triclinic Sr₃CaNi₂W₂O₁₂ [P1, no. 1] by r2SCAN+U and HSE06 → maximum polar-mode LO frequency ω_LO 843 1/cm
monoclinic AsSeS [P2₁, no. 4] by r2SCAN and r2SCAN+rVV10 → high-frequency relative permittivity 6.71, lattice contribution to the permittivity ε_latt 1.72, n 2.59, optical anisotropy Δn 0.199, sub-gap reflectivity R 0.196, α_e 12.5 Å³ per formula unit
orthorhombic BiO(NO₃) [Pcca, no. 54] by r2SCAN+rVV10 and r2SCAN → electron Fröhlich coupling constant 4.67, polaron binding energy for electrons 230 meV, Fröhlich polaron coupling constant for holes 7.07, average LO phonon energy 46 meV
tetragonal Ag₂ZnGeTe₄ [I4̄, no. 82] by HSE06 with spin–orbit coupling → a-axis electrical conductivity per relaxation time σ/τ of the undoped material at 600 K 0.0026 ×10¹⁸ per Ω m s, a-axis electrical conductivity per relaxation time σ/τ of the undoped material at 900 K 0.059 ×10¹⁸ per Ω m s, intrinsic c-axis conductivity per unit relaxation time (σ_c/τ) at T = 600 K 0.0026 ×10¹⁸ per Ω m s, intrinsic c-axis conductivity per unit relaxation time (σ_c/τ) at T = 900 K 0.053 ×10¹⁸ per Ω m s
monoclinic Sr₂Cu(AsO₄)₂ [C2/m, no. 12], temperature: 300 K by r2SCAN → frequency below which phonons contribute 50% of κ_L 55 1/cm, frequency below which phonons contribute 90% of κ_L 386 1/cm
Ca6Sn2NF [Fm-3m], holes by HSE06 with spin–orbit coupling → peak relaxation-time-normalized power factor at 300 K with S at least 100 μV K⁻¹ in absolute value 4.3 ×10¹⁰ W/(m K² s), peak relaxation-time-normalized power factor at 600 K with S at least 100 μV K⁻¹ in absolute value 14 ×10¹⁰ W/(m K² s), peak relaxation-time-normalized power factor at 900 K with S at least 100 μV K⁻¹ in absolute value 36 ×10¹⁰ W/(m K² s)
monoclinic LiLaO₂ [P2₁/c, no. 14], temperature: 300 K by r2SCAN → frequency below which phonons contribute 50% of κ_L 53 1/cm, frequency below which phonons contribute 90% of κ_L 271 1/cm
hexagonal Na₆MnSe₄ [P6₃mc, no. 186] by r2SCAN+rVV10 and HSE06 (remark: signs depend on the cell's orientation) → piezoelectric coefficient e15 0.12 C/m², piezoelectric coefficient e31 0.15 C/m², piezoelectric coefficient e33 -0.37 C/m²
monoclinic Bi₃CuO₆ [P2/m, no. 10], oxygen 1s core state by HSE06 → binding energy below the valence band edge 526.86 eV
tetragonal Ag₂MgGeS₄ [I4̄, no. 82], conduction electrons by r2SCAN with spin–orbit coupling → largest ratio of power factor to scattering time at 300 K 2.1 ×10¹⁰ W/(m K² s), largest ratio of power factor to scattering time at 600 K 8.8 ×10¹⁰ W/(m K² s), largest ratio of power factor to scattering time at 900 K 18 ×10¹⁰ W/(m K² s)
orthorhombic Sc₂Se₃ [Fddd, no. 70], conduction electrons by r2SCAN with spin–orbit coupling (remark: The undoped crystal's own electrons and holes change the coefficient by 10 μV/K or more up to 10¹⁸ per cm³ at 900 K, and the second set's often at heavier doping and lower temperature too. Those values hang on the gap, and on giving electrons and holes the same relaxation time. r2SCAN usually makes a gap too narrow. HSE06 gives these bands a gap of 1.30 eV) → Seebeck coefficient at 300 K and a carrier concentration of 1e+18 cm⁻³ -522 μV/K, Seebeck coefficient at 300 K and a carrier concentration of 1e+19 cm⁻³ -326 μV/K, Seebeck coefficient at 300 K and a carrier concentration of 1e+20 cm⁻³ -147 μV/K, Seebeck coefficient at 300 K and a carrier concentration of 1e+21 cm⁻³ -33 μV/K
monoclinic BiTaF₈ [P2₁/m, no. 11], conduction electrons by r2SCAN with spin–orbit coupling → Seebeck coefficient at 600 K and a carrier concentration of 1e+18 cm⁻³ -735 μV/K, Seebeck coefficient at 600 K and a carrier concentration of 1e+19 cm⁻³ -537 μV/K, Seebeck coefficient at 600 K and a carrier concentration of 1e+20 cm⁻³ -339 μV/K, Seebeck coefficient at 600 K and a carrier concentration of 1e+21 cm⁻³ -144 μV/K